{"compound": "Ga₃Ti (111)", "space_group": "Pm3̄m, #221", "system": "slab thickness = 4.5 Å", "method": "WC", "average DOS within approximately ±0.2 eV of the Fermi level [states/eV per atom]": 0.864}
{"compound": "ZrN (101̄0)", "space_group": "P6₃/mmc, #194", "system": "slab thickness = 11.0 Å", "method": "PBEsol", "average DOS within approximately ±0.2 eV of the Fermi level [states/eV per atom]": 0.372}
{"compound": "CrTi₂Zr₂N₅ (010)", "space_group": "Immm, #71", "system": "slab thickness = 8.7 Å", "method": "r2SCAN", "average DOS within approximately ±0.2 eV of the Fermi level [states/eV per atom]": 0.309, "electron spin polarization in an energy window around EF [%]": -22.53, "largest local magnetic moment (spin contribution) [μ_B]": 3.308}
{"compound": "gamma-CuTi (110)", "space_group": "P4/nmm, #129", "system": "slab thickness = 6.6 Å", "method": "PBE", "average DOS within approximately ±0.2 eV of the Fermi level [states/eV per atom]": 1.021}
{"compound": "Fe₃Mn (010)", "space_group": "Cmmm, #65", "system": "slab thickness = 5.9 Å", "method": "PW91", "remark": "doubtful", "average DOS within approximately ±0.2 eV of the Fermi level [states/eV per atom]": 1.245, "electron spin polarization in an energy window around EF [%]": -10.82, "largest local magnetic moment (spin contribution) [μ_B]": 2.436}
{"compound": "AuHf₂ (001)", "space_group": "I4/mmm, #139", "system": "slab thickness = 5.8 Å", "method": "PW91", "average DOS within approximately ±0.2 eV of the Fermi level [states/eV per atom]": 1.976}
{"compound": "TiNbSi4", "space_group": "Amm2", "system": "(010) surface, 7.0 Å film", "method": "PBEsol", "average DOS within approximately ±0.2 eV of the Fermi level [states/eV per atom]": 0.488}
{"compound": "GaAu", "system": "(001) slab, thickness ~13 Å, Zn replacing the outermost Ga atoms", "method": "PBE", "average DOS within approximately ±0.2 eV of the Fermi level [states/eV per atom]": 0.316}
{"compound": "C54-TiSi₂ (001)", "system": "slab thickness = 10.6 Å", "method": "PBE", "average DOS within approximately ±0.2 eV of the Fermi level [states/eV per atom]": 0.557}
{"compound": "TiS (112̄0)", "space_group": "P6̄m2, #187", "system": "slab thickness = 8.2 Å", "method": "PBE", "average DOS within approximately ±0.2 eV of the Fermi level [states/eV per atom]": 0.891}
{"compound": "FeLiP (100)", "space_group": "P4/nmm, #129", "system": "slab thickness = 9.2 Å", "method": "WC", "remark": "doubtful", "average DOS within approximately ±0.2 eV of the Fermi level [states/eV per atom]": 0.667}
{"compound": "rocksalt HfN (001)", "system": "slab thickness = 4.5 Å", "method": "LDA", "average DOS within approximately ±0.2 eV of the Fermi level [states/eV per atom]": 0.474}
{"compound": "Ti₃Hf", "system": "(0001) slab, thickness ~9 Å, In replacing the outermost Hf atoms", "method": "r2SCAN", "average DOS within approximately ±0.2 eV of the Fermi level [states/eV per atom]": 0.994, "electron spin polarization in an energy window around EF [%]": -16.67, "largest local magnetic moment (spin contribution) [μ_B]": 0.829}
{"compound": "Ca₂N", "space_group": "R3̄m, #166", "method": "r2SCAN", "average DOS within approximately ±0.2 eV of the Fermi level [states/eV per atom]": 0.267, "mean magnitude of the group velocity on the Fermi surface [10⁵ m/s]": 5.126}
{"compound": "SnPbGe2", "space_group": "Pmn21", "system": "(100) surface, 8.8 Å film", "method": "PBEsol", "remark": "doubtful", "average DOS within approximately ±0.2 eV of the Fermi level [states/eV per atom]": 0.159}
{"compound": "Sn₂Li₅ (0001)", "space_group": "R3̄m, #166", "system": "slab thickness = 13.2 Å", "method": "LDA (VWN)", "average DOS within approximately ±0.2 eV of the Fermi level [states/eV per atom]": 0.482}
{"compound": "Rh₂LiAs (110)", "space_group": "Fm3̄m, #225", "system": "slab thickness = 6.2 Å", "method": "BLYP", "average DOS within approximately ±0.2 eV of the Fermi level [states/eV per atom]": 0.467}
{"compound": "ZrWC2", "space_group": "P-6m2", "system": "(11-20) surface, 7.7 Å film", "method": "r2SCAN", "average DOS within approximately ±0.2 eV of the Fermi level [states/eV per atom]": 0.529}
{"compound": "hcp Ge", "space_group": "P63/mmc", "system": "(0001) surface, 12.5 Å film", "method": "PW91", "average DOS within approximately ±0.2 eV of the Fermi level [states/eV per atom]": 0.533}
{"compound": "VSSe", "space_group": "P3m1, #156", "system": "freestanding sheet, 1-layer slab", "method": "LDA", "remark": "doubtful", "average DOS within approximately ±0.2 eV of the Fermi level [states/eV per atom]": 0.884}
{"compound": "ZnCu (112̄0)", "space_group": "R3̄m, #166", "system": "slab thickness = 6.6 Å", "method": "r2SCAN", "average DOS within approximately ±0.2 eV of the Fermi level [states/eV per atom]": 0.367}
{"compound": "AgPdAl2", "space_group": "Fm-3m", "system": "(110) surface, 11.1 Å film", "method": "PBE", "average DOS within approximately ±0.2 eV of the Fermi level [states/eV per atom]": 0.283}
{"compound": "α-Fe", "measured": "ordered moment 2.175 μB (α, for Fe, 300 K, spin moment)", "method": "AM05", "average DOS within approximately ±0.2 eV of the Fermi level [states/eV per atom]": 0.938, "mean magnitude of the group velocity on the Fermi surface [10⁵ m/s]": 4.048, "electron spin polarization in an energy window around EF [%]": 47.29, "largest local magnetic moment (spin contribution) [μ_B]": 2.182}
{"compound": "NbPt2", "space_group": "Immm", "system": "(010) surface, 9.9 Å film", "method": "LDA", "average DOS within approximately ±0.2 eV of the Fermi level [states/eV per atom]": 0.834}
{"compound": "Pt₂GeSi", "space_group": "Pmn2₁, #31", "method": "PBEsol", "average DOS within approximately ±0.2 eV of the Fermi level [states/eV per atom]": 0.229}
{"compound": "PdTiGe (101̄0)", "space_group": "P6̄2m, #189", "system": "slab thickness = 7.6 Å", "method": "r2SCAN", "average DOS within approximately ±0.2 eV of the Fermi level [states/eV per atom]": 0.631}
{"compound": "Rh₃Te₄", "space_group": "C2/m, #12", "method": "AM05", "average DOS within approximately ±0.2 eV of the Fermi level [states/eV per atom]": 0.585}
{"compound": "Fe3Co", "space_group": "Cmmm", "system": "(010) surface, 8.1 Å film", "method": "r2SCAN", "average DOS within approximately ±0.2 eV of the Fermi level [states/eV per atom]": 0.669, "electron spin polarization in an energy window around EF [%]": -59.56, "largest local magnetic moment (spin contribution) [μ_B]": 3.013}
{"compound": "NiPdGeSi (001)", "space_group": "P2₁/m, #11", "system": "slab thickness = 18.0 Å", "method": "LDA", "average DOS within approximately ±0.2 eV of the Fermi level [states/eV per atom]": 0.363}
{"compound": "Ta2V3CN4", "space_group": "I4/mmm", "system": "(110) surface, 8.4 Å film", "method": "PBEsol", "average DOS within approximately ±0.2 eV of the Fermi level [states/eV per atom]": 0.598}
{"compound": "TiHf₂N₃ (001)", "space_group": "Immm, #71", "system": "slab thickness = 9.4 Å", "method": "PBEsol", "average DOS within approximately ±0.2 eV of the Fermi level [states/eV per atom]": 0.527}
{"compound": "Ti₂ZrN₃ (100)", "space_group": "C2/m, #12", "system": "slab thickness = 6.5 Å", "method": "r2SCAN", "average DOS within approximately ±0.2 eV of the Fermi level [states/eV per atom]": 0.402}